Task: estimate the r²SCAN result for oxygen vacancy in TiN(001)/amorphous HfO<sub>2</sub>/TiN(001) capacitor stack with 5.2 nm⁻² of additional oxygen (interface #1, 4.2 Å from the electrode's outermost atomic layer, in amorphous HfO<sub>2</sub>, CN = 4 (Hf), 8.6×10¹³/cm²) (remark: one site in one model).
Answer: Bader electron transfer from the defect to the electrode 0.72 and closest Hf-Hf approach across the vacancy 3.36 Å